Calculated properties

| Compound | Functional | Remark | Result |
|---|---|---|---|
| lattice diffusion of Ta in Mo | RPBE | the same calculation in r2SCAN missed its lab check | energy of the substitutional Ta above the most stable state of Ta there 0.00 eV; energy of the pair of substitutional Ta and a vacancy on Mo sites above the most stable state of Ta there 2.76 eV |
| lattice diffusion of Ta in Ir | DFT-r2SCAN | this method missed its lab check | energy of the substitutional Ta above the most stable state of Ta there 0.00 eV; energy of the pair of substitutional Ta and a vacancy on Ir sites above the most stable state of Ta there 1.54 eV |